{"formula": "ZrCu2Br6", "sg": "Cm", "xc": "r²SCAN+rVV10", "calculated Kane energy E_P of the lowest direct interband transition [eV]": 0.10}
{"formula": "ordered Na0.5Li1.5SO4", "sg": "P3", "xc": "r²SCAN, of the electrons alone, at long wavelengths", "RI": 1.521, "optical birefringence": 0.005}